First-principles data

TiS2 (titanium(IV) sulfide) in P-3m1, +3% biaxial strain parallel to (0001) | GFN1-xTB (tight binding) (remark: doubtful: it relaxed to a cell whose proportions differ from the given one's by over 8%) | frequency of the lowest Γ-point optical mode (negative values denote imaginary frequencies) 206.5 1/cm
alpha-BiBO | PBE | frequency of the lowest Γ-point optical mode (negative values denote imaginary frequencies) 109.7 1/cm
Co6FeNi7 in P4/mmm | MEAM (force field) | frequency of the lowest Γ-point optical mode (negative values denote imaginary frequencies) 64.59 1/cm
BAs (boron arsenide) in P6_3/mmc, +0.5% biaxial strain parallel to (0001) | r²SCAN+rVV10 | frequency of the lowest Γ-point optical mode (negative values denote imaginary frequencies) 27.69 1/cm